{"formula": "Ba2Ag2AsSb", "sg": "P-6m2", "case": "(11-20) surface, 4.7 Å film", "xc": "r²SCAN+D3(BJ)-ATM", "theoretical energy band gap [eV]": 1.03}
{"formula": "TiWN", "sg": "I41md", "case": "(110) surface, 6.0 Å film", "xc": "hybrid DFT (HSE06)", "WF [eV]": 3.58}
{"formula": "Ta4MoC4", "sg": "#87", "case": "(1 0 0) surface plane, film 6.9 angstroms in thickness", "xc": "hybrid DFT (HSE06)", "mean density of states in a window of roughly ±0.2 eV centred on E_F [states/eV per atom]": 0.376}
{"formula": "LaFeSi2", "sg": "#63", "case": "(0 0 1) surface plane, film 8.0 angstroms in thickness", "xc": "HSE12s", "remark": "doubtful", "WF [eV]": 3.60}
{"formula": "K2ScBiTe4", "sg": "#10", "case": "Pb atom occupying a Bi lattice site, 1-in-4 replacement", "xc": "hybrid DFT (HSE06)", "remark": "doubtful: a missing or small moment may come from starting with too little spin, or none", "theoretical energy gap between occupied and unoccupied states [eV]": 0.000}
{"formula": "MgCdS2", "sg": "Pna21", "case": "(100) surface, 3.5 Å film", "xc": "HSEsol", "E_vac − E_VBM [eV]": 6.78}
{"formula": "WTaAs3", "sg": "C2/m", "xc": "HSE12s", "mean density of states in a window of roughly ±0.2 eV centred on E_F [states/eV per atom]": 0.302}
{"formula": "wolframite-type MgWO4", "sg": "P2/c", "case": "Rh substituting for W, 1 in 8", "xc": "r²SCAN+rVV10", "net spin magnetisation per cell [μB]": 3, "maximum local spin moment [μB]": 1.049}
{"formula": "BaCaRh2Ge2", "sg": "#99", "xc": "r²SCAN+SOC", "mean density of states in a window of roughly ±0.4 eV centred on E_F [states/eV per atom]": 0.483}
{"formula": "Ti3VC2N2", "sg": "#123", "case": "neutral missing Ti atom (next to 4 C and 2 N), 32 atoms per supercell", "xc": "DFT (r2SCAN)", "mean density of states in a window of roughly ±0.4 eV centred on E_F [states/eV per atom]": 0.395}
{"formula": "monoclinic AlNbO4", "sg": "C2/m", "case": "(001) surface, 12.3 Å film", "xc": "HSE06@PBE", "CBM depth below vacuum [eV]": 2.79}
{"formula": "Sc4Sb2AsTe", "sg": "P2/m", "case": "Ge substituting for As, 1 in 4", "xc": "DFT (r2SCAN)", "a-axis lattice constant [Å]": 7.089, "length of lattice vector b [Å]": 4.080, "unit-cell edge length c [Å]": 7.088, "mean distance between the dopant and its 6 nearest neighbours [Å]": 2.784, "relative change in mean atomic volume [%]": 0.226}